compound; space group; case; functional; lowest zone-center optical phonon frequency (negative if imaginary) [cm^-1]
Ba2Ag2SeTeF2; P4mm; +3% biaxial strain in the (100) plane; hybrid DFT (HSE06); 36.81
VPd7; I4/mmm; -1% uniaxial strain along [110]; DFT (PBEsol); 110.2